{"compound": "IrCuB", "space_group": "Fdd2, #43", "system": "(100)-oriented surface, film thickness 8.6 Å", "method": "DFT-HSE06", "remark": "doubtful: it includes the strain energy of another functional's geometry", "surface energy [J/m²]": 2.23}
{"compound": "Zr₂Pt₂SiGe", "space_group": "Pmn2₁, #31", "method": "WC", "remark": "doubtful: it includes the strain energy of another functional's geometry", "energy of mixing from ZrPtSi and ZrPtGe in the Pnma structure [meV/atom]": -0.825}
{"compound": "TiNi₂Al₅", "space_group": "I4/mmm, #139", "method": "r²SCAN+rVV10", "volume [Å³ per atom]": 13.6}
{"compound": "GaAlAsSb", "space_group": "P4̄m2, #115", "system": "As-site P (PAs), on 1 of 8 sublattice sites", "method": "RS-DDH", "theoretical widest gap near the Fermi level [eV]": 1.030, "theoretical gap between filled and empty levels [eV]": 1.030}
{"compound": "CaPb₂O₅", "space_group": "P1̄, #2", "method": "DFT-r2SCAN", "remark": "doubtful", "hole mass (harmonic mean over directions) [m_e]": 1.804}
{"compound": "MgY₂Sc", "space_group": "P4mm, #99", "system": "(110)-oriented surface, film thickness 7.4 Å", "method": "r²SCAN+D3(BJ)-ATM", "surface energy [J/m²]": 1.17}
{"compound": "LiSnAs", "space_group": "R3̄m, #166", "method": "vdW-DF-cx", "formation energy [eV per atom]": -0.40}
{"compound": "ZrPtSi", "space_group": "P6₃mc, #186", "system": "(101̄0)-oriented surface, film thickness 10.9 Å", "method": "DFT-r2SCAN", "remark": "doubtful: the cells may differ in a second way, such as a distortion that only some of them made, so their differences needn't come from the stated change", "work function [eV]": 4.65}
{"compound": "Fe₂Co₂Ni", "space_group": "I4mm, #107", "method": "DFT-PBEsol", "volume [Å³ per atom]": 10.7}
{"compound": "Zr2Cu2Zn", "space_group": "P4/mbm", "system": "neutral Zn vacancy, 30-atom cell", "method": "DFT-r2SCAN", "mean outward shift of the defect site's first shell of neighbours [Å]": 0.039, "largest shift of a host atom [Å]": 0.134}
{"compound": "hafnium indium carbide", "space_group": "R3m, #160", "system": "(112̄0)-oriented surface, film thickness 6.6 Å", "method": "HSE12s", "remark": "doubtful: it includes the strain energy of another functional's geometry", "surface energy [J/m²]": 2.31}
{"compound": "MoPt3Cu2", "space_group": "P4/mmm", "system": "(101) surface, 10.7 Å film", "method": "DFT-r2SCAN", "remark": "doubtful: the cell, or its vacuum, may be too small for this result", "surface energy [J/m²]": 2.19}
{"compound": "SrRuP₂O₈", "space_group": "C2/m, #12", "system": "P-site As (AsP), on 1 of 6 sublattice sites", "method": "DFT-r2SCAN", "net spin moment of the cell [μB]": 6, "largest spin moment on one atom [μB]": 1.254}
{"compound": "BaMg₂AgZn", "space_group": "I4mm, #107", "system": "(100)-oriented surface, film thickness 9.1 Å", "method": "PET-MAD-S 1.6 (machine-learned potential)", "surface energy [J/m²]": 0.69}
{"compound": "Pt₃TeSe₅", "space_group": "R3, #146", "method": "r²SCAN+D3(BJ)", "volume [Å³ per atom]": 21.5}
{"compound": "SrScAs", "space_group": "P4/nmm, #129", "method": "MS-B86bl", "remark": "doubtful: it includes the strain energy of another functional's geometry", "formation energy [eV per atom]": -0.91}
{"compound": "TaPd", "space_group": "P4/nmm", "system": "Sc substituting for Ta, 1 in 16", "method": "HISS", "density of states within about 0.4 eV of the Fermi level [states/eV per atom]": 0.329}
{"compound": "La₄Co₃NiO₁₀", "space_group": "P1̄, #2", "method": "DFT-HSE06", "formation energy [eV per atom]": -2.54}
{"compound": "Zr₃PtNi₂Zn₃", "space_group": "P31m, #157", "system": "neutral Ni on the Zr site (NiZr), 27-atom cell, chemical potentials of the pure elements", "method": "SOGGA", "remark": "doubtful: it includes the strain energy of another functional's geometry", "formation energy [eV]": 2.38}
{"compound": "triclinic CaGe₂O₅", "method": "DD-RSH-CAM+SOC", "theoretical widest gap near the Fermi level [eV]": 6.494, "theoretical gap between filled and empty levels [eV]": 6.494}
{"compound": "Y₂Pt₃Cu", "space_group": "P6₃/mmc, #194", "system": "(101̄0)-oriented surface, film thickness 14.1 Å", "method": "DFT-PBEsol", "density of states within about 0.2 eV of the Fermi level [states/eV per atom]": 0.562}
{"compound": "Y₂CI₂", "space_group": "R3̄m, #166", "system": "atomically thin sheet, 2 ML", "method": "rVV10", "ionization energy [eV]": 5.22}
{"compound": "rubidium metaphosphate", "space_group": "P2₁/c, #14", "system": "Rb-site Cs (CsRb), on 1 of 8 sublattice sites", "method": "r²SCAN-L", "remark": "doubtful: it includes the strain energy of another functional's geometry", "substitution energy [eV]": 0.03}
{"compound": "V₅Cr₄Ni", "space_group": "P4/mmm, #123", "system": "(110)-oriented surface, film thickness 4.1 Å", "method": "DFT-HSE06", "density of states within about 0.2 eV of the Fermi level [states/eV per atom]": 0.797}
{"compound": "Ba₃Nb₂S₇", "space_group": "I4/mmm, #139", "method": "DFT-r2SCAN", "lattice constant a [Å]": 4.845, "lattice constant c [Å]": 25.51}
{"compound": "La2Sc", "system": "(110) film, about 10 Å thick, with Ag for the outermost La", "method": "vdW-DF", "density of states within about 0.2 eV of the Fermi level [states/eV per atom]": 1.308}
{"compound": "rhombohedral molybdenum diboride", "system": "Mo-site Ru (RuMo), on 1 of 8 sublattice sites", "method": "TM", "remark": "doubtful: it includes the strain energy of another functional's geometry", "substitution energy [eV]": 1.16}
{"compound": "Cu₆Al", "space_group": "R3̄m, #166", "system": "(112̄0)-oriented surface, film thickness 6.5 Å", "method": "HISS", "remark": "doubtful", "density of states within about 0.2 eV of the Fermi level [states/eV per atom]": 0.135}
{"compound": "CaP2O4H4", "space_group": "C2/c", "system": "N substituting for O (2-fold site), 1 in 16", "method": "r²SCAN+D3(BJ)", "lattice constant a [Å]": 14.90, "lattice constant b [Å]": 5.696, "lattice constant c [Å]": 6.482, "mean distance from the doped site to its nearest neighbour [Å]": 1.596, "change in volume per atom [%]": 0.204}
{"compound": "FeRu₃CoNi₂", "space_group": "Amm2, #38", "method": "DFT-PBEsol", "remark": "doubtful", "volume [Å³ per atom]": 11.7}
{"compound": "CuCdGaS₃", "space_group": "Cm, #8", "system": "(010)-oriented surface, film thickness 3.8 Å", "method": "DFT-r2SCAN", "theoretical band gap [eV]": 1.93}
{"compound": "cristobalite-like germanium diselenide", "space_group": "I4̄2d, #122", "system": "Ge-site Mg (MgGe), 10% Mg substitution", "measured": "undoped GeSe2 (amorphous, glass): optical gap 2.24 eV (approximate)", "method": "DFT-HSE06", "remark": "doubtful: the cell's symmetry or starting geometry may have kept it from a lower structure", "theoretical widest gap near the Fermi level [eV]": 1.771, "theoretical gap between filled and empty levels [eV]": 0.000, "net spin moment of the cell [μB]": 0.252, "largest spin moment on one atom [μB]": 0.037}